compound	space group	system	functional	remark	energy of formation [eV]
tetragonal Au1 La2 Pd4 Sb3	P4̄m2	neutral native antimony interstitial (Sbᵢ), 30-atom supercell, referenced to the pure elements	HSE	doubtful: it includes the strain energy of another functional's geometry	2.20
Mo₆AgSe₈ Chevrel phase	-	neutral vacant selenium site (Va_{Se}) (next to 1 Ag and 3 Mo), 30-atom supercell, referenced to the pure elements	r²SCAN	-	2.33
hexagonal In3 Zr5	P6₃/mcm	neutral vacant zirconium site (Va_{Zr}) (8-fold site), 32-atom supercell, Zr-rich conditions	r²SCAN	-	2.47
tetragonal Ca2 Ga4 Si1 Zn3	P4̄m2	neutral vacant zinc site (Va_{Zn}) (5-fold site), 30-atom supercell, referenced to the pure elements	GGA-PBEsol	-	0.82
Ag3TaSSe3	R3m	neutral Ag interstitial, 32-atom cell, from the pure elements	PET-MAD-S 1.6 (machine-learned potential)	-	0.37
rhombohedral Al7 As2 P5	R3m	neutral vacant arsenic site (Va_{As}) (site 1 of 2), 56-atom supercell, referenced to the pure elements	LAK	doubtful: it includes the strain energy of another functional's geometry	4.35
monoclinic ordered In₀.₆₂₅Ga₀.₃₇₅As₀.₆₂₅Sb₀.₃₇₅	Cm	neutral antisite arsenic on the gallium sublattice (As_{Ga}) (site 2 of 3), 48-atom supercell, referenced to the pure elements	PET-OMat-S (machine-learned potential)	-	1.08
PtAu	P63/mmc	neutral Pt vacancy, 48-atom cell, Pt-rich	r2SCAN+SOC	doubtful: it includes the strain energy of another functional's geometry	1.17
Ru2CoPtAl4	Cmmm	neutral Pt-on-Ru antisite, 32-atom cell, from the pure elements	r²SCAN	-	-1.12
triclinic Al1 F1 O4 Se1	P1̄	neutral native oxygen interstitial (Oᵢ), 28-atom supercell, referenced to the pure elements	SevenNet-0 (machine-learned potential)	doubtful	1.99
ScLiNa$_2$Cl$_6$	R3, No. 146	neutral scandium antisite on the sodium site (site 2 of 2), 40-atom cell, from the pure elements	r²SCAN	-	1.15
tetragonal Mg1 Mo2 Si2	P4/mbm	neutral antisite magnesium on the molybdenum sublattice (Mg_{Mo}), 30-atom supercell, referenced to the pure elements	r²SCAN	-	2.19